compound  space group  case  functional  result
orthorhombic ordered Hf0.25Ti0.75O2  C222, no. 21  -3% isotropic strain within the (100) plane  GGA-PBEsol  E_strain 14.81 meV per atom; mean in-plane stress σ∥ (positive = tensile) -6.377 GPa
orthorhombic ordered InP0.75Sb0.25  Amm2, no. 38  uniaxial strain ε = +1.2% along [010]  GFN1-xTB (tight binding)  E_strain 0.668 meV per atom; uniaxial stress σ (positive in tension) 0.662 GPa